Calculated properties

Ga4AlAs4Sb (Imm2), -2.4% uniaxial strain along [001]; GW (G0W0 from PBEsol); calculated band gap 0.8 eV
Ir1 Li1 (#187), strained +4.5% in shear between [0001] and [112̄0]; LDA (VWN); calculated band gap 0.0 eV
silicon(IV) oxide (#141), -0.8% uniaxial deformation along [100]; HSE06@PBE; calculated band gap 7.9 eV; vs experiment: unstrained SiO2 (phase not stated): band gap = 9.0 eV (indirect)
AgAuCo2In8 (P422); DFT (PBEsol); calculated band gap 0.0 eV
CdMgS2 (R3m); HSE06@PBE; calculated band gap 2.8 eV
C1 Si7 (#215), ε_biax = -1.5% in the (001) plane; DFT (PBEsol); calculated band gap 0.0 eV
Si5 Sn3 (#215), under uniaxial strain of +2.4% in the [111] direction, other dimensions fixed; B3LYP; calculated band gap 1.5 eV
In2AlP2Sb (I-4m2), -0.75% biaxial strain in the (001) plane; HSE06@PBE; calculated band gap 0.9 eV
tetragonal perovskite barium metatitanate, ε_biax = -1.5% in the (100) plane; GW (G0W0 from PBE); calculated band gap 3.3 eV; vs experiment: unstrained BaTiO3 (tetragonal, P4mm): band gap = 3.2 eV
Hg1 Pb1 S1 Se1 (#160); DFT-LDA; calculated band gap 0.0 eV
Br1 P1 Ru1 (#187); r2SCAN meta-GGA; calculated band gap 0.0 eV
As2 Cd2 Sr1 (#164), fixed SrCd₂P₂ cell; DFT (PBE); calculated band gap 0.5 eV
Ge1 S1 Sn1 Te1 (#160), strained +1.12% in shear between [11̄00] and [0001]; DFT-LDA; calculated band gap 0.3 eV
scheelite-type bismuth orthoarsenate, +2% (001) biaxial strain, out-of-plane dimension fixed; AM05; calculated band gap 2.4 eV
KLiTa2O6 (R32); DFT (PBE); calculated band gap 2.6 eV
α-GeTe (R3m), at 6 GPa; PBEsol0 (remark: doubtful: the k-points may have missed a band edge, or a crossing of bands); calculated band gap 1.0 eV; vs experiment: GeTe (R3m) at ambient pressure: optical gap = 0.5 eV